Within r2SCAN ΔSCF on r2SCAN+rVV10 geometries, a surface Ru atom (bonded to H, 6 Al and 4 Ru, and to C and In of the adsorbate; 0.2 Å above the adsorbate-free surface's top heavy atom; one of 2 alike) beside intact adsorbed InMe3 on bare, unpassivated (110) RuAl (1.00 nm⁻² coverage) (remark: its lab check passed, but had no case like this; at best metastable, as a reacted form is lower) is found to have a ΔBE(Ru 3d5/2) vs. the substrate peak of 0.26 eV, a Ru 3d5/2 core-level shift excluding final-state screening, relative to the same line of the substrate of 0.37 eV and a final-state term of ΔEB(Ru 3d5/2) relative to the substrate peak of -0.11 eV.